Formula; Space group; System; Functional; Volume [A^3/atom]
C₂H₁₂F₆N₆Ti; C2/m, monoclinic; -1.2% isotropic strain within the (001) plane; r2SCAN+rVV10; 9.3
NiHf; R-3m; -; mBEEF; 16.5